Simulation summary

The (010) surface plane of In₃AsP₂ (Cc, no. 9) was studied in r2SCAN+rVV10, where its ionization potential equals 5.32 eV.

The (010) surface plane of GaAlTe₃ (Cc, no. 9) was studied in r2SCAN meta-GGA, where its ionization potential equals 5.19 eV.

The (100) surface plane of BeCdGe₂P₄ (I4̄, no. 82) was studied in r2SCAN meta-GGA, where its ionization potential equals 5.25 eV.

Within r2SCAN+rVV10, the (111) surface of Tl2BiSbTe4 (P2/m) is found to have an ionization potential of 4.60 eV.

Within r2SCAN+rVV10, the (10-2) surface of Ba2MgBr6 (P21/c) is found to have an ionization potential of 7.01 eV.

Within r2SCAN meta-GGA, the (121) surface plane of orthorhombic YCoO₃ (NSP calculation) is found to have an ionization potential of 5.59 eV.

The (112) surface plane of ZrMoO₄ (I4₁/amd, no. 141) was studied in r2SCAN+rVV10, where its ionization potential equals 5.46 eV.

Within r2SCAN+rVV10, the (110) surface plane of CdCN₂ (I4̄2d, no. 122) is found to have an ionization potential of 5.84 eV.

The (10-12) surface of Ge3Te2Se (P-3m1) was studied in r2SCAN+rVV10, where its ionization potential equals 4.39 eV.

Within r2SCAN meta-GGA, the (001) surface plane of KLiS (P4/nmm, no. 129) is found to have an ionization potential of 2.81 eV.

The (100) surface plane of SrLaInO₄ (Pca2₁, no. 29) was studied in r2SCAN meta-GGA, where its ionization potential equals 4.38 eV.

The (110) surface plane of Na₂CuTaSe₄ (P4̄2m, no. 111) was studied in r2SCAN meta-GGA, where its ionization potential equals 4.73 eV.